CH4 on an a-SiO2 surface with an OH density of 4.1 nm⁻², undissociated, 0.69 molecules/nm² | RPA+rSE@PBEsol//r2SCAN+rVV10 (remark: the same calculation in CCSD(T)-corrected RPA+rSE missed its lab check; one small patch, and a learned potential made the glass; the surface is metastable, as it has a lower form) | binding energy to the surface (negative if bound) -0.20 eV